DFT results

According to r2SCAN+U, NiFeO3 in R3 has a highest phonon frequency of 637 cm-1, a highest longitudinal phonon frequency at gamma of 621 cm-1, a mean phonon frequency of 366 cm-1, a Debye temperature of the mean phonon frequency of 702 K, a widest phonon gap of 14 cm-1 and a zero point energy of 68.0 meV/atom.